crystal & symmetry & system & method & remark & result & expt. \\
\hline
spinel CdIn2O4 & - & Zn_In, 1-in-16 replacement & DFT-r2SCAN & - & length of lattice vector a 9.174 Å; doped-site bond distance d_avg, averaged over the 6 nearest neighbours 2.104 Å; relative change in volume per atom -0.884 % & - \\
Al2SiO5 & Pnnm & Cr substituting for Al (6-fold site), 1 in 8 & DFT-HSE06 & - & calculated max. energy gap near EF 5.072 eV; calculated energy gap between occupied and unoccupied states 5.072 eV; net μ_spin per cell 3 Bohr magnetons; largest local spin magnetic moment μ_spin 2.539 Bohr magnetons & undoped Al2SiO5 (andalusite, Pnnm): band gap 9.2 eV (300 K, normal-incidence specular reflectance) \\
tetragonal CeCu2Si2 & I4/mmm & (100) surface, thickness t = 6.0 Å & DFT (LDA) & - & density of states within about 0.2 eV of the Fermi energy 2.766 states/eV per atom & - \\
trigonal Zr10Ga6N & P-31m & - & DFT-r2SCAN & - & length of lattice vector a 8.087 Å; lattice constant c 5.702 Å; ρ_calc 6.913 g/cm3; average nearest-neighbor distance 2.615 Å; separation of the closest pair of atoms 2.326 Å & - \\
Heusler FeCo2Ga & - & - & DFT-r2SCAN & - & net spin moment 1.28 μB/atom & saturation moment per atom 1.29 μB \\
Ti4IrAu & P4/mmm & (110) surface, 8.6 Å film & HSEsol & - & E_vac − EF 4.13 eV & - \\
In4GaP4As & Imm2 & (010) surface, 4.1 Å film & DFT-r2SCAN & doubtful: it includes the strain energy of another functional's geometry & surface energy 0.57 J m-2 & - \\
monoclinic BaAg2Bi2 & P2_1/m & - & PET-OMat-S (machine-learned potential) & without LO-TO splitting & ω_max(Γ) 128 cm⁻¹ & - \\
trigonal ordered SnS1.2Se0.8 & P3m1 & neutral V_S (site 5 of 6), pure-element reservoirs, 45-atom supercell & PBEsol+D3 & doubtful: it includes the strain energy of another functional's geometry & formation energy 1.77 eV & - \\
2H-BaNiO3 & P6_3/mmc & Ga_Ni, 1-in-6 replacement & DFT-HSE06 & - & calculated energy gap between occupied and unoccupied states 0.000 eV & - \\
orthorhombic V3C & Pmmn & (100) surface, thickness t = 6.2 Å & DFT-r2SCAN & - & calculated VBM–CBM gap 0.00 eV & - \\
rhombohedral Zr3Ru4Ga & R-3m & neutral Ru_Zr (8-fold site), pure-element reservoirs, 32-atom supercell & DFT-PBEsol & - & formation energy 2.94 eV & - \\
monoclinic ordered Ta0.375Nb0.625P & Cm & Bi_P (site 4 of 8), 1-in-16 replacement & DFT-r2SCAN & - & length of lattice vector a 15.32 Å; cell length b 3.355 Å; lattice constant c 11.98 Å; doped-site bond distance d_avg, averaged over the 6 nearest neighbours 2.719 Å; relative change in volume per atom 2.636 % & - \\
monoclinic TaNbMo2As8 & Pm & - & mBEEF & - & density of states within about 0.4 eV of the Fermi energy 0.337 states/eV per atom & - \\
hexagonal Pd5Al3 & P6_3/mcm & neutral Xe_i, 32 atoms per supercell & DFT-PBEsol & - & density of states within about 0.4 eV of the Fermi energy 0.295 states/eV per atom & - \\
Ca2Pd2Au3 & C2/m & (100) surface, 13.4 Å film & DFT-HSE06 & - & density of states within about 0.2 eV of the Fermi energy 0.267 states/eV per atom & - \\
rhombohedral Au3TaSeS3 & R3m & - & DFT-PBEsol & doubtful & ε(0) 8.3 & - \\
hexagonal BaCuBi & P-6m2 & - & DFT-PBEsol & - & bulk modulus B 44 GPa & - \\
ZrSnS2Te2 & Pm & sheet, 1 layer & DFT (LDA) & doubtful & E_vac − EF 5.61 eV & - \\
orthorhombic CaCuSn & Pnma & neutral V_Sn, pure-element reservoirs, 24-atom supercell & PET-OMat-S (machine-learned potential) & - & formation energy 1.96 eV & - \\
cubic AgAuPdSn & F-43m & (110) surface, thickness t = 13.8 Å & DFT-r2SCAN & doubtful: the cells may differ in a second way, such as a distortion that only some of them made, so their differences needn't come from the stated change & surface energy 0.74 J m-2 & - \\
monoclinic In2Al2PSb3 & Cm & - & DFT-HSE06 & - & ΔEf -0.28 eV/atom & - \\
tetragonal CaPt4Si2 & P4_2/mnm & neutral Pt_Si, 28 atoms per supercell & DFT-r2SCAN & - & average outward breathing displacement of the defect's nearest neighbours 0.164 Å; max. displacement of host atoms 0.227 Å & - \\
tetragonal MgHfZn & P4/nmm & - & MACE-MPA-0 (machine-learned potential) & doubtful: it relaxed to a cell whose proportions differ from the given one's by over 8% & bulk modulus B 69 GPa & - \\